p(2×1)-O/Mo(110) (0.5 ML, threefold hollow), C atom (in C8H10O2Ru; bonded to O and Ru) of reacted tricarbonyl(2,3-dimethylbutadiene)ruthenium (split into C8H10O2Ru (on Mo and O) and CO (on Mo)), coverage 0.89 per nm²
functional: PBEsol ΔSCF on r2SCAN+rVV10 geometries
remark: not checked against measurements; other products may be lower
C 1s core-level shift (work function of the adsorbate-free surface added) with respect to C bound to O and Ru in gaseous Ru(dmbd)(CO)3: -1.39 eV

the gas-phase reaction PH2(SiH3) → PH2 + SiH3
functional: a collision-limit estimate on PBE0-D3(BJ)
remark: not checked against measurements
upper-limit estimate of log10(k∞ / s⁻¹) at T = 200 °C: -14.5
upper-limit estimate of log10(k∞ / s⁻¹) at T = 300 °C: -8.9
upper-limit estimate of log10(k∞ / s⁻¹) at T = 400 °C: -5.0

calcium- and zirconium-codoped wurtzite AlN, with 8.33% and 8.33% of cation sites occupied, respectively, (0001) film at -1% biaxial strain, one quasi-random Al40Ca4Zr4N48 cell
functional: r2SCAN
remark: not checked against measurements
c-axis longitudinal acoustic velocity with piezoelectric stiffening: 9.70 km s⁻¹

N on O's site in amorphous In-Ga-Zn oxide (In:Ga:Zn = 1:1:4), at an O site originally bonded to Ga at 1.82 Å, Zn at 1.89 Å, Zn at 1.92 Å, Fermi level at the conduction band minimum, against ½N2 and ½O2
functional: HSE06 (relaxed in HSE06)
remark: a learned potential made the glass; not checked against measurements, and a related check on crystals missed; one site in one model
defect formation energy E^f[X^q] for q = +1: 6.14 eV
defect formation energy E^f[X^q] for q = 0: 4.39 eV
defect formation energy E^f[X^q] for q = -1: 4.49 eV

gas-phase reaction Mo(NtBu)2H(NMe2) → Mo(NtBu)2 + HNMe2
functional: ωB97M(2)//PBE0-D3(BJ)
remark: not checked against measurements; the saddle lies below the separated products; the products need a change of spin
ΔH‡ (298 K), one step: 177.0 kJ mol⁻¹

anatase-phase TiO2 in which 1 Ga and 1 V replace Ti atoms in a cell of 8 formula units, lowest arrangement found, stress-free
functional: PBEsol
remark: the same calculation in r2SCAN+rVV10 missed its lab check; these methods wrongly put other TiO2 phases below rutile
relative energy (rutile = 0): -19.0 meV per formula unit

a free-standing (010) film of 8 cation layers cut from polar orthorhombic (Pca21) ZrO2, polar axis c, in-plane lattice relaxed, with areas as cut, bare
functional: r2SCAN+rVV10
remark: not checked against measurements
mean Bader charge of the cations in cation layer 1, counted inward from the surface and averaged over the two faces: 2.58 e
mean Bader charge of the cations in cation layer 2, counted inward from the surface and averaged over the two faces: 2.67 e
mean Bader charge of the cations in cation layer 3, counted inward from the surface and averaged over the two faces: 2.68 e
mean Bader charge of the cations in cation layer 4, counted inward from the surface and averaged over the two faces: 2.68 e

a-Al2O3 with an OH site density of 7.2 sites/nm², butylphosphonic acid adsorbed, 1.11 nm² cell, gas at 10 Pa
functional: transition-state theory on optB88-vdW//r2SCAN+rVV10
remark: not checked against measurements; one patch of a glass that a learned potential made; the slab has a lower form
log10 θ_mol,eq (fractional, non-reactive) at 250 °C: 0.0

C (Fd-3m), Ca on C's site, charge -2, no free-carrier scattering, 1e20 defects/cm³, 300 K, relaxation-time approximation
functional: HSE06 (partly with r2SCAN force constants) + T-matrix and Boltzmann transport
remark: the same calculation in r2SCAN missed its lab check on dopants that give free carriers; from a small supercell, whose images affect the defect strongly
phonon frequency at 50% cumulative lattice thermal conductivity: 10 THz
phonon mean free path ℓ at which the normalised accumulated κ is 50%: 220 nm

InGaZnO4 (amorphous, 6.9 surface OH per nm²), Cl atom (bonded to Zn, and to Zn of the surface) of intact adsorbed ZnCl2, coverage 0.86 per nm²
functional: r2SCAN+rVV10
remark: one small patch, and a learned potential made the glass; the surface is metastable, as it has a lower form; a bond of the surface opens
chlorine–zinc bond length: 2.27 Å
d(Cl–Zn_surf): 2.38 Å
Δz above the uppermost heavy atom of the adsorbate-free surface: 0.6 Å

Al-doped rutile TiO2 with 2 Al replacing Ti and 1 O vacancy per 16 formula units, lowest arrangement found, (100) film at -2% biaxial strain, space group Cm
functional: r2SCAN+rVV10
remark: not checked against measurements; the rutile cell can't hold a distortion that may lower it
O weight at the valence band maximum (VBM): 0.96
proportion of the conduction band edge derived from titanium states: 0.94
proportion of the conduction band edge derived from oxygen states: 0.06

freestanding (001)-oriented HfO2 thin film 8 cation layers thick, cut from the ferroelectric orthorhombic Pca2_1 phase, polar axis c, with 1 × (OH⁻ added on the positive face and H⁺ added on the negative face) per 26 Å² cell
functional: r2SCAN+rVV10
remark: not checked against measurements; sensitive to the arrangement of H
difference in vacuum energy level, positively poled face minus negatively poled face: 0.27 eV

the reaction CH3OH* → CH3* + OH* on Al-terminated θ-CuAl2(001)
functional: harmonic transition-state theory on rev-vdW-DF2
remark: this method missed its lab check on barriers
log10 of the forward rate coefficient in s⁻¹ at 200 °C: 3.5
log10 of the forward rate coefficient in s⁻¹ at 300 °C: 5.4
log10 of the forward rate coefficient in s⁻¹ at 400 °C: 6.9
log10 of the reverse reaction rate per site in s⁻¹ at unit coverages and 300 °C: -10.5
base-10 logarithm of the reactive sticking coefficient at 300 °C: -4.2

gas-phase reaction TiEt4 + H2O → TiEt3(OH) + C2H6
functional: transition-state theory on CCSD(T)//PBE0-D3(BJ)
remark: not checked against measurements; the barrier from the reactants' complex may be much higher
lg(k′/s⁻¹) at 200 °C and 100 Pa coreactant partial pressure, pseudo-first-order: 0.0
lg(k′/s⁻¹) at 300 °C and 100 Pa coreactant partial pressure, pseudo-first-order: 0.2
lg(k′/s⁻¹) at 400 °C and 100 Pa coreactant partial pressure, pseudo-first-order: 0.4

a free-standing (-201) film of 6 cation layers cut from β (C2/m) Ga2O3, indexed on a 12.2 × 3.0 × 5.8 Å cell, 2×1 cell, with 2 H2O taken up on each face per 45 Å² cell
functional: one-shot HSE06 on r2SCAN+rVV10 orbitals and geometries
remark: not checked against measurements; sensitive to the arrangement of H; the k-mesh can miss a band edge
ionization energy averaged over both surfaces: 8.38 eV
electron affinity χ (two-surface average): 4.39 eV
calculated band gap (counting any surface states): 4.0 eV

gaseous TeBr3⁻, singlet, anion of: tellurium tribromide
functional: ωB97X-D3(BJ)
Hirshfeld charge on Te: 0.10 e
least positive bromine partial atomic charge (Hirshfeld): -0.45 e
most positive bromine Hirshfeld atomic charge: -0.20 e

dissociation step SiH2OCH(CH3)2(a) → CH3CH(CH3)O(a) + SiH2(a) on the Si-terminated C49-TiSi2(021) slab (bulk cell with a < c < b)
functional: RPBE//rev-vdW-DF2
ETS − EIS, with the adsorbed reactant as initial state: 0.49 eV

[Hg(H2O)6]²⁺ + SO4²⁻ = [Hg(SO4)(H2O)5] + H2O (aqueous), ligand, in any protonation state: sulfate
functional: r2SCAN-D4/SMD//B3LYP-D4 with 12 explicit outer waters
remark: the same calculation in ωB97M-V/SMD missed its lab check; the method's mean absolute error on like measurements is 1.9 log units
binding constant expressed as log10 K at 25 °C: 2.3

thermal ALD of cobalt on Co(0001) with CoCl2 as the precursor, followed by NH3 and then H2, doses: 10 Pa for 2 s then 100 Pa for 10 s then 100 Pa for 10 s, with 5 s purges
functional: a mean-field microkinetic model on rev-vdW-DF2 (worse than guessing on published processes)
remark: this model missed its lab check; growth may be false or begin too cold, as the functionals may put it too far downhill; unlimited, CVD-like growth from an endless supply of gas
net per-cycle Co growth at 400 °C: 11 atoms/nm²

Σ39 (111) twist grain boundary in fcc Ir
functional: PBEsol
remark: not checked against measurements
work of separation: 4.43 J m-2

removal of one chlorine atom from an isolated ReCl4 molecule to leave ReCl3
functional: r2SCAN-D4//ωB97X-D3(BJ)
remark: not checked against measurements
bond dissociation energy at 0 K: 3.46 eV

one Li atom on free-standing graphene with a divacancy rebuilt as three pentagons and three heptagons
functional: rev-vdW-DF2 on r2SCAN+rVV10 geometries
remark: the same calculation in r2SCAN+rVV10 missed its lab check
adsorption energy at the most stable site, relative to the isolated atom (positive = bound): 2.49 eV
saddle-point energy for permeation relative to the free atom: 0.37 eV
energy change from an adatom on the pristine sheet to the most stable site: -1.18 eV
saddle-point energy for permeation through the sheet, relative to an adatom on the pristine sheet: 1.68 eV

Pd adatom on a free-standing 1H-NbS2 monolayer with a V_S2 column vacancy (top and bottom S of the same column missing)
functional: rev-vdW-DF2
remark: the same calculation in r2SCAN+rVV10 missed its lab check
adsorption energy at the most stable site, relative to the isolated atom (positive = bound): 4.56 eV
saddle-point energy for permeation relative to the free atom: -3.20 eV
most favourable site energy per Pd atom relative to bulk Pd: -0.54 eV
transition-state energy for passing through the sheet, relative to bulk Pd: 0.82 eV
energy change from an adatom on the pristine sheet to the most stable site: -1.26 eV
saddle-point energy for permeation through the sheet, relative to an adatom on the pristine sheet: 0.11 eV

decomposition of adsorbed CH3CC to adsorbed CH3C and adsorbed atomic carbon on the Rh(111) surface
functional: harmonic transition-state theory on r2SCAN+rVV10//rev-vdW-DF2
remark: the same calculation in rev-vdW-DF2 missed its lab check on barriers; the slab's lower magnetic state isn't used
log10 of the forward rate coefficient in s⁻¹ at 200 °C: 5.6
log10 of the forward rate coefficient in s⁻¹ at 300 °C: 6.8
log10 of the forward rate coefficient in s⁻¹ at 400 °C: 7.7
log10 of the reverse reaction rate per site in s⁻¹ at unit coverages and 300 °C: 0.8

SiHBr2(ads) on TiSi(210) (Si-term., b < c < a)
functional: rev-vdW-DF2
shortest Br-Ti distance (adsorbate Br, surface Ti): 2.64 Å
shortest Si-Ti distance (adsorbate Si, surface Ti): 2.48 Å
longest bromine-silicon bond length in the adsorbate: 2.47 Å
internal Si-H bond length of the adsorbate: 1.51 Å

In2O3 (Ia-3) with Y on 6.25% of the In sites (1.9×10²¹ cm⁻³), periodic array of neutral dopants, site beside 6 O, at the undoped r2SCAN lattice, site symmetry 2, no spin-orbit coupling
functional: r2SCAN
remark: not checked against measurements; another form is close in energy, and other methods may prefer it
VBM energy of the doped crystal relative to the pristine VBM, after alignment at the host cores: -0.035 eV
retained spectral weight at the valence band maximum (VBM): 95 %
projection of the VBM state onto Y: 0.4 %
shift of the conduction band minimum on doping, referenced to the host atomic cores: 0.202 eV
fraction of spectral weight preserved at the conduction band edge: 92 %
yttrium character of the conduction band edge: 1.5 %

Al(CH3CH(CH2)CH3)Cl(ad) dissociation to Al(CH3CH(CH2)CH3)(ad) + Cl(ad) over Al3Sc(111) (Al/Sc termination)
functional: optB88-vdW//rev-vdW-DF2
remark: the same calculation in rev-vdW-DF2 missed its lab check
ETS − EIS, with the adsorbed reactant as initial state: 0.17 eV

CaCu5-type YCu5 (P6/mmm), r2SCAN structure
functional: PBEsol + Boltzmann transport with a constant mean free path
remark: the same calculation in r2SCAN missed its lab check; so anisotropic that a polycrystal's value can lie far from the mean
low-field ordinary Hall constant at 295 K for a field applied along the a direction (positive if hole-like): -0.560 ×10⁻¹⁰ m³/C
initial slope dρ_H/dB of the ordinary Hall resistivity at 295 K for B ∥ c (negative if electron-like): -3.47 ×10⁻¹⁰ m³/C
ordinary RH at 295 K (low-field limit, directional average, negative if electron-like): -1.53 ×10⁻¹⁰ m³/C

fcc Rh(111)/rocksalt TaC(001)/fcc Rh(111) heterostructure with a TaC thickness of 4 atomic planes, listed from the bottom up, matched at 5:3:5 surface cells, strained by up to 2.9%, each crystal's close-packed rows turned from the last one's by 14° then 14°, the two leads aligned
functional: LAK + Landauer transport
remark: the same calculation in r2SCAN missed its lab check on sharp joins of pure metals; an idealized interface
RA product: 1.92 fΩ m²
average probability of electron reflection: 81.2 %
Landauer conductance per unit cross-sectional area: 0.4229 ×10¹⁵ S/m²

non-crystalline In-Ga oxide of metal composition In:Ga = 3:1, In atom (bonded to 6 O; 3.08 Å from the defect) at interstitial H (charge -1; as a hydroxyl; nearest metals In at 2.6 Å, Ga at 2.6 Å, In at 2.8 Å, In at 2.8 Å and In at 3.1 Å)
functional: r2SCAN
remark: not checked against measurements; a learned potential made the glass; it may ionize in a larger cell; metals trap two of the electrons, and in HSE06 such forms are almost never as stable as charge +1; includes a lasting rearrangement of the glass; without the cell's charged background, about 0.2 eV higher per unit of positive charge; with the core hole its sign may differ
initial-state contribution to the In 1s binding energy shift from the average over In atoms in the defect-free film: -0.32 eV
In 1s binding energy shift in the initial-state approximation, relative to the same atom without the defect: 0.28 eV

ordered In0.75Al0.25As (No. 215), H in an interstitial position, an ordered alloy
functional: HSE06
remark: a lower state may be missing
most positive stable charge state: 1 e
lower limit of the stable charge states: -1 e

amorphous Si3N4 with 4.3 NH2 and 4.3 NH per nm², reaction N-H* + BuCCH → N-(BuCCH·H)* (BuCCH = 1-hexyne), 1.16 nm² cell
functional: HSE06-D3(BJ)//r2SCAN+rVV10
remark: r2SCAN+rVV10 missed its lab check on barriers; its edge-sharing tetrahedra may be unusually reactive; one patch of a glass that a learned potential made; the slab has a lower form
barrier height measured from the adsorbed state: 1.84 eV
ΔE‡ relative to the separated reactants: 0.97 eV